Calculated properties

Crystal; Space group; Case; Functional; Valence band maximum below the vacuum level [eV]
ordered In₀.₅Ga₀.₅S; P3̄m1; 2D sheet, 4 layers; r2SCAN+D3(BJ); 5.95